{"compound": "Ba2SrCaS4", "space_group": "P2/m", "system": "As substituting for S (next to 3 Ba, 1 Ca and 2 Sr), 1 in 16", "method": "r2SCAN", "net spin moment of the cell [μB]": 1}
{"compound": "ordered Si0.5Ge0.1Sn0.4", "space_group": "Imm2, no. 44", "system": "neutral tin on the silicon site (site 5 of 5), 30-site supercell, all Δμ = 0 relative to the elemental phases", "method": "PBEsol", "formation energy [eV]": -0.04}
{"compound": "Y5Ge3", "space_group": "P63/mcm, no. 193", "system": "germanium-site antimony, substitution level 1/12", "method": "vdW-DF3-opt2", "density of states within about 0.4 eV of the Fermi level [states/eV per atom]": 0.657}
{"compound": "Ga3AlCu8Y2", "space_group": "P-4m2, no. 115", "method": "LDA", "remark": "doubtful: it includes the strain energy of another functional's geometry", "energy of mixing from YCu4Al2 and YCu4Ga2 in the I4/mmm structure [meV/atom]": -3.404}
{"compound": "IrZr3", "space_group": "I-42m, no. 121", "system": "(101) surface plane, slab thickness = 12.5 Å", "method": "HSE06", "density of states within about 0.2 eV of the Fermi level [states/eV per atom]": 0.863}
{"compound": "Al3Cu2", "space_group": "P-3m1, no. 164", "system": "aluminum-site arsenic (6-fold site), substitution level 1/18", "method": "LDA", "density of states within about 0.4 eV of the Fermi level [states/eV per atom]": 0.256}
{"compound": "CoAgCu", "space_group": "C2/m", "method": "r2SCAN", "density of states within about 0.4 eV of the Fermi level [states/eV per atom]": 0.567, "spin polarisation near the Fermi level [%]": -52.24, "largest spin moment on one atom [μB]": 1.977}
{"compound": "MgCd2SSe2", "space_group": "Cmc21", "method": "SCAN", "remark": "doubtful: it includes the strain energy of another functional's geometry", "formation energy [eV per atom]": -0.99}
{"compound": "RbMnP", "space_group": "P4/nmm", "system": "neutral P vacancy, 24-atom cell, from the pure elements", "method": "r2SCAN", "remark": "doubtful: it includes the strain energy of another functional's geometry", "formation energy [eV]": 3.01}
{"compound": "ZrSeHI", "space_group": "R3m, no. 160", "method": "r2SCAN+D3(BJ)", "formation energy [eV per atom]": -1.24}
{"compound": "WMoS2Se2", "space_group": "P2/m", "system": "sheet, 2 layers", "method": "r2SCAN+D3(BJ)", "ionization potential [eV]": 4.79}
{"compound": "lanthanum pyrosilicate", "space_group": "P1, no. 1", "system": "oxygen-site sulfur (site 1 of 14), substitution level 1/28", "method": "HSE06", "lattice constant a [Å]": 6.742, "lattice constant b [Å]": 7.082, "lattice constant c [Å]": 7.103, "mean distance from the doped site to its nearest neighbour [Å]": 2.062, "change in volume per atom [%]": 2.450}
{"compound": "NiPdCo3Fe5", "space_group": "P4mm, no. 99", "system": "(110) surface plane, slab thickness = 5.7 Å", "method": "r2SCAN", "computed band gap [eV]": 0.00}
{"compound": "TaCuRb2Se4", "space_group": "P-1, no. 2", "system": "copper-site cadmium, substitution level 1/4", "method": "r2SCAN", "substitution energy [eV]": 1.26}
{"compound": "Ni2Nb", "space_group": "P63/mmc, no. 194", "system": "(10-10) surface plane, slab thickness = 8.2 Å", "method": "HSE03", "work function [eV]": 4.18}
{"compound": "ZnBa2AsSb", "space_group": "P21/m, no. 11", "system": "(100) surface plane, slab thickness = 14.9 Å", "method": "LDA", "ionization potential [eV]": 3.17}
{"compound": "ZnHg2Se3", "space_group": "P3m1, no. 156", "system": "neutral selenium vacancy (next to 3 Hg and 1 Zn), 24-site supercell, all Δμ = 0 relative to the elemental phases", "method": "PBEsol", "formation energy [eV]": 1.91}
{"compound": "K2ZrF6", "space_group": "C2/c", "system": "neutral K interstitial, 54-atom cell", "method": "LDA", "net spin moment of the cell [μB]": 1, "largest spin moment on one atom [μB]": 0.725}
{"compound": "NiNb2Ge2", "space_group": "C2/m, no. 12", "system": "(100) surface plane, slab thickness = 4.3 Å", "method": "PBEsol", "remark": "doubtful", "density of states within about 0.2 eV of the Fermi level [states/eV per atom]": 0.594}
{"compound": "α-Cu2BaS2", "method": "LDA", "remark": "doubtful: it includes the strain energy of another functional's geometry", "formation energy [eV per atom]": -1.14}
{"compound": "Hg3CdS2Te2", "space_group": "R3m, no. 160", "system": "(11-20) surface plane, slab thickness = 6.6 Å", "method": "r2SCAN", "ionization potential [eV]": 5.51}
{"compound": "ordered ZnS0.2Te0.8", "space_group": "Cm, no. 8", "system": "zinc-site antimony (next to 4 Te), substitution level 1/25", "method": "r2SCAN", "net spin moment of the cell [μB]": 1, "largest spin moment on one atom [μB]": 0.393}
{"compound": "ScPdCuSn", "space_group": "F-43m", "system": "neutral H interstitial, 32-atom cell, from the pure elements", "method": "r2SCAN", "formation energy [eV]": 0.59}
{"compound": "MgZn2SSe2", "space_group": "I-4m2", "system": "(100) surface, 6.0 Å film", "method": "HSE03", "computed band gap [eV]": 2.97}
{"compound": "Sr2Ca2SbBiO", "space_group": "I4mm, no. 107", "system": "(100) surface plane, slab thickness = 9.5 Å", "method": "PBEsol", "surface energy [J/m²]": 0.90}
{"compound": "Ga2LaGe2", "space_group": "P-3m1, no. 164", "system": "(11-20) surface plane, slab thickness = 6.6 Å", "method": "LDA", "computed band gap [eV]": 0.00}
{"compound": "Mo2Si", "space_group": "I4/mcm, no. 140", "system": "neutral molybdenum vacancy, periodic cell with 24 atoms", "method": "r2SCAN", "density of states within about 0.4 eV of the Fermi level [states/eV per atom]": 0.649}
{"compound": "CuGaTeS", "space_group": "Cc", "method": "r2SCAN", "density [g/cm³]": 5.377, "mean distance to the nearest neighbour [Å]": 2.373, "lattice constant a [Å]": 8.023, "lattice constant b [Å]": 8.026, "lattice constant c [Å]": 6.854, "β of the conventional cell [°]": 124.9}
{"compound": "Y8BiTe4Se3", "space_group": "R-3m", "system": "Br substituting for Se, 1 in 6", "method": "BEEF-vdW", "remark": "doubtful: it includes the strain energy of another functional's geometry", "substitution energy [eV]": 1.51}
{"compound": "TiWCr2N2", "space_group": "P4mm", "system": "(110) surface, 8.3 Å film", "method": "OFR2", "work function [eV]": 3.85}
{"compound": "ZnRhIrSi", "space_group": "F-43m, no. 216", "system": "neutral silicon on the iridium site, 64-site supercell, all Δμ = 0 relative to the elemental phases", "method": "AM05", "remark": "doubtful: it includes the strain energy of another functional's geometry", "formation energy [eV]": 2.23}
{"compound": "TiMo2Ga2", "space_group": "P4/mbm", "system": "(101) surface, 9.1 Å film", "method": "HSE06", "remark": "doubtful: the cells may differ in a second way, such as a distortion that only some of them made, so their differences needn't come from the stated change", "work function [eV]": 3.87}